Q: What does RPBE on rescaled rev-vdW-DF2 geometries give for Mo/Si-terminated tetragonal MoSi2(110) with one Si atom 2.3 Å below the surface replaced by W (remark: the same calculation in rev-vdW-DF2 missed its lab check on pure metals)?
A: The substitution energy (W taken from solid W, Si returned to solid Si) is 2.39 eV and the segregation energy (from the like site 4.5 Å deep, negative if this site is favored) is -0.79 eV.